Within DFT-PBEsol, the (110) surface of MgZr3Ti2 in P4/mmm (4.3 Å film) is found to have a surface energy of 1.5 J/m². Within HISS, a (010) slab of titanium vanadium silicide (Ti2VSi3) in Amm2 (thickness t = 9.3 Å) (remark: doubtful: it includes the strain energy of another functional's geometry) is found to have a surface energy of 2.4 J/m². Within DFT-PBEsol, the (100) surface of HfCo4As2 in P42/mnm (3.5 Å film) is found to have a surface energy of 2.1 J/m². A (010) slab of silver cadmium gallium selenide (AgCd2GaSe4) in Cm (thickness t = 6.3 Å) was studied in HSE03 (remark: doubtful: it includes the strain energy of another functional's geometry), where its surface energy equals 0.2 J/m². Within PET-OMat-S (machine-learned potential), a (100)-oriented BaMnPF surface in P4/nmm (thickness t = 3.9 Å) is found to have a surface energy of 0.6 J/m². Within DFT-HSE06, the (10-10) surface of MgCu3Ga2 in P63/mmc (3.6 Å film) (remark: doubtful: it includes the strain energy of another functional's geometry) is found to have a surface energy of 1.2 J/m². Within DFT-PBEsol, a (001) slab of hafnium boride (HfB12) in Fm-3m (thickness t = 7.3 Å) is found to have a surface energy of 4.0 J/m². Within BEEF-vdW, a (11-20)-oriented AgInSeTe surface in R3m (thickness t = 8.9 Å) (remark: doubtful: it includes the strain energy of another functional's geometry) is found to have a surface energy of 0.1 J/m². Within DFT-r2SCAN, a (11-20) slab of magnesium cadmium mercury telluride (MgCd2HgTe4) in P3m1 (thickness t = 11.5 Å) is found to have a surface energy of 0.2 J/m². Within DFT-r2SCAN, the (001) surface of ZrNi4P2 in P42/mnm (5.3 Å film) is found to have a surface energy of 2.1 J/m². Within DFT-r2SCAN, a (100) slab of Ti-Ta compound TiTa in P4/nmm (thickness t = 11.4 Å) is found to have a surface energy of 2.1 J/m². A (100) slab of titanium ruthenium silicide (Ti2RuSi2) in P4/mbm (thickness t = 9.2 Å) was studied in DFT-r2SCAN, where its surface energy equals 2.4 J/m².